DFT results

## MgCu2GeSeTe3 in Cm
r2SCAN meta-GGA results
remark: without LO-TO splitting
highest zone-center phonon: 274 cm⁻¹

## Y2SnS in R-3m, on the lattice of Y2GeS
PET-OMAD-S (machine-learned potential) results
remark: without LO-TO splitting
highest zone-center phonon: 298 cm⁻¹

## K2AgSbO4 in I-4, +2% biaxial strain in the (001) plane
GGA-PBEsol results
remark: without LO-TO splitting
highest zone-center phonon: 656 cm⁻¹

## Zr3VCN in Imm2, on the lattice of Ti3VCN
GGA-PBEsol results
remark: without LO-TO splitting
highest zone-center phonon: 873 cm⁻¹

## ZrTiAs in I4/mmm, at 10 GPa
MACE-MPA-0 (machine-learned potential) results
remark: without LO-TO splitting
highest zone-center phonon: 336 cm⁻¹

## TaRhNi4 in F-43m, +0.75% biaxial strain in the (001) plane
r2SCAN meta-GGA results
remark: without LO-TO splitting
highest zone-center phonon: 426 cm⁻¹

## SrYIr4 in F-43m
GGA-PBEsol results
remark: without LO-TO splitting
highest zone-center phonon: 211 cm⁻¹

## Al2SiS in I-42d, +1% uniaxial strain along [100]
r2SCAN meta-GGA results
remark: without LO-TO splitting
highest zone-center phonon: 476 cm⁻¹

## Cu2MgGeS2Te2 in Fmm2
SevenNet-l3i5 (machine-learned potential) results
remark: without LO-TO splitting
highest zone-center phonon: 310 cm⁻¹

## GaAl2P2As in Imm2
PET-OMAD-S (machine-learned potential) results
remark: without LO-TO splitting
highest zone-center phonon: 427 cm⁻¹

## SnCl3 in C2/m
rVV10 results
remark: without LO-TO splitting
highest zone-center phonon: 352 cm⁻¹

## IrRuGe4 in P4/mmm
r2SCAN meta-GGA results
remark: without LO-TO splitting
highest zone-center phonon: 188 cm⁻¹

## hexagonal VB2, +3% uniaxial strain along [0001]
r2SCAN meta-GGA results
remark: without LO-TO splitting
highest zone-center phonon: 949 cm⁻¹

## Cu2ZnGeTe4 in I-4
SevenNet-l3i5 (machine-learned potential) results
remark: without LO-TO splitting
highest zone-center phonon: 209 cm⁻¹

## Cs2KOCl in P4/mmm
SevenNet-l3i5 (machine-learned potential) results
remark: without LO-TO splitting
highest zone-center phonon: 242 cm⁻¹

## Ca4SbCl5 in Immm
PET-OMat-S (machine-learned potential) results
remark: without LO-TO splitting
highest zone-center phonon: 237 cm⁻¹

## Rb2Cd2SnTe4 in C2/m, on the lattice of Cs2Cd2SnTe4
r2SCAN meta-GGA results
remark: without LO-TO splitting
highest zone-center phonon: 157 cm⁻¹

## TiIrGe in P-6m2, +1.5% uniaxial strain along [0001]
r2SCAN meta-GGA results
remark: without LO-TO splitting
highest zone-center phonon: 261 cm⁻¹

## GdNbO4 in I41/amd, on the lattice of GdVO4
PBE0 results
remark: without LO-TO splitting
highest zone-center phonon: 989 cm⁻¹

## TlAlS2 in I4/mcm
HSE06 hybrid DFT results
remark: without LO-TO splitting
highest zone-center phonon: 501 cm⁻¹

## ordered Ba0.5Ca0.5F2 in I41/amd, on the lattice of SrCaF4
HSE06 hybrid DFT results
remark: without LO-TO splitting
highest zone-center phonon: 414 cm⁻¹

## HfPtNi2 in P4/mmm
HSE06 hybrid DFT results
remark: without LO-TO splitting
highest zone-center phonon: 230 cm⁻¹

## Ta2W2Ag in I4/mmm
r2SCAN meta-GGA results
remark: without LO-TO splitting
highest zone-center phonon: 190 cm⁻¹

## WV in Pm-3m
PET-OMat-S (machine-learned potential) results
remark: without LO-TO splitting
highest zone-center phonon: 280 cm⁻¹